Computed values

Task: estimate the r2SCAN shifted to the HSE06 gap result for ordered Na₁.₅Li₀.₅CO₃ (C2/m, #12).
Answer: refractive index at 589 nm (at 34° from c) 1.45, refractive index at 589 nm (along b) 1.61 and refractive index at 589 nm (at 22° from a) 1.62

Task: estimate the r2SCAN shifted to the HSE06 gap result for Ce1 Cu1 F8 Na2 (P1̄, #2).
Answer: refractive index at 589 nm (at 42° from a) 1.53, refractive index at 589 nm (at 45° from b) 1.58 and refractive index at 589 nm (at 15° from c) 1.70

Q: What does r2SCAN+rVV10 shifted to the HSE06 gap give for Cl4 Cs2 F2 Th1 (C2/m, #12)?
A: The refractive index at 589 nm (at 48° from c) is 1.63, the refractive index at 589 nm (at 38° from a) is 1.70 and the refractive index at 589 nm (along b) is 1.70.

Task: estimate the r2SCAN+rVV10 shifted to the HSE06 gap result for C₈H₂₀NiO₄P₂S₄ (P2₁/c, #14).
Answer: refractive index at 589 nm (at 32° from c) 1.65, refractive index at 589 nm (along b) 1.75 and refractive index at 589 nm (at 17° from a) 1.81